Calculated properties

Task: estimate the AM05 result for tetragonal B₃N₂As (I4̄m2) (biaxially strained by +1.6% in the (001) plane, cell otherwise fixed).
Answer: computed band gap 0.9 eV